{"formula": "CuIn4", "sg": "P4/nbm", "case": "(001) surface, 17.3 Å film", "xc": "HSEsol", "remark": "doubtful: it includes the strain energy of another functional's geometry", "surface energy [J/m^2]": 0.54}
{"formula": "ZrNiGe", "sg": "P63mc", "case": "(11-20) surface, 6.1 Å film", "xc": "hybrid DFT (HSE06)", "remark": "doubtful: it includes the strain energy of another functional's geometry", "surface energy [J/m^2]": 2.33}
{"formula": "TiNb2Ru3 (10-10)", "sg": "P-3m1", "case": "15.2 Å thick film", "xc": "SevenNet-0 (machine-learned potential)", "surface energy [J/m^2]": 1.68}
{"formula": "Y2CuSe (100)", "sg": "Cmcm", "case": "15.4 Å thick film", "xc": "DFT (r2SCAN)", "surface energy [J/m^2]": 1.26}
{"formula": "VGeO4 (110)", "sg": "I4_1md", "case": "8.9 Å thick film", "xc": "LDA+U", "remark": "doubtful: it includes the strain energy of another functional's geometry", "surface energy [J/m^2]": 1.59}
{"formula": "Ir8Cu (110)", "sg": "I4/mmm", "case": "17.2 Å thick film", "xc": "DFT (r2SCAN)", "surface energy [J/m^2]": 3.05}
{"formula": "SrIn2Bi", "sg": "Pmmn", "case": "(100) surface, 4.9 Å film", "xc": "DFT-PBEsol", "surface energy [J/m^2]": 0.45}
{"formula": "Sr2Ni2As2N (010)", "sg": "C2/m", "case": "4.0 Å thick film", "xc": "DFT (r2SCAN)", "surface energy [J/m^2]": 0.97}
{"formula": "KInSe (001)", "sg": "Cmcm", "case": "13.0 Å thick film", "xc": "DFT (r2SCAN)", "surface energy [J/m^2]": 0.44}
{"formula": "CsMo3Te3 (10-10)", "sg": "P6_3/m", "case": "8.7 Å thick film", "xc": "MS-PBEl", "remark": "doubtful: it includes the strain energy of another functional's geometry", "surface energy [J/m^2]": 0.09}
{"formula": "Mg4ZnSn3", "sg": "P4/mmm", "case": "(110) surface, 9.1 Å film", "xc": "PET-OMAD-S (machine-learned potential)", "surface energy [J/m^2]": 0.56}
{"formula": "In5As4Sb", "sg": "Imm2", "case": "(100) surface, 8.7 Å film", "xc": "hybrid DFT (HSE06)", "remark": "doubtful: it includes the strain energy of another functional's geometry", "surface energy [J/m^2]": 0.48}
{"formula": "AlB2As3 (100)", "sg": "I-4m2", "case": "8.9 Å thick film", "xc": "DFT (r2SCAN)", "surface energy [J/m^2]": 1.01}
{"formula": "ScBi3S6 (001)", "sg": "P2_1/m", "case": "11.0 Å thick film", "xc": "PET-OMAD-S+D3(BJ) (machine-learned potential)", "surface energy [J/m^2]": 0.66}
{"formula": "Fe2Co (10-10)", "sg": "P-3m1", "case": "6.9 Å thick film", "xc": "hybrid DFT (HSE06)", "remark": "doubtful: it includes the strain energy of another functional's geometry", "surface energy [J/m^2]": 2.65}
{"formula": "Ga4BAs4Sb", "sg": "R3m", "case": "(11-20) surface, 3.9 Å film", "xc": "BEEF-vdW", "remark": "doubtful: it includes the strain energy of another functional's geometry", "surface energy [J/m^2]": 0.31}
{"formula": "NaLiTe (100)", "sg": "P4/nmm", "case": "13.4 Å thick film", "xc": "DFT (r2SCAN)", "surface energy [J/m^2]": 0.42}
{"formula": "K3Na3Bi2 (11-20)", "sg": "P3m1", "case": "5.6 Å thick film", "xc": "r2SCAN+SOC", "remark": "doubtful: it includes the strain energy of another functional's geometry", "surface energy [J/m^2]": 0.24}
{"formula": "KTiS2 (11-20)", "sg": "R3m", "case": "3.5 Å thick film", "xc": "DFT (LDA)", "remark": "doubtful: it includes the strain energy of another functional's geometry", "surface energy [J/m^2]": 0.49}
{"formula": "LaFeSi2", "sg": "R-3m", "case": "(11-20) surface, 3.9 Å film", "xc": "DFT (r2SCAN)", "remark": "doubtful: it includes the strain energy of another functional's geometry", "surface energy [J/m^2]": 1.26}
{"formula": "Ta2Ru (001)", "sg": "I4/mmm", "case": "19.3 Å thick film", "xc": "HISS+SOC", "remark": "doubtful: it includes the strain energy of another functional's geometry", "surface energy [J/m^2]": 4.44}
{"formula": "InAl4PAs4", "sg": "Cm", "case": "(010) surface, 8.1 Å film", "xc": "rMS-RPBEl", "remark": "doubtful: it includes the strain energy of another functional's geometry", "surface energy [J/m^2]": 0.65}
{"formula": "TiNb10 (001)", "sg": "C2/m", "case": "12.3 Å thick film", "xc": "r2SCAN+D3(BJ)-ATM", "surface energy [J/m^2]": 2.81}
{"formula": "USi2", "sg": "I41/amd", "case": "(100) surface, 5.8 Å film", "xc": "optB86b-vdW", "remark": "doubtful: it includes the strain energy of another functional's geometry", "surface energy [J/m^2]": 2.02}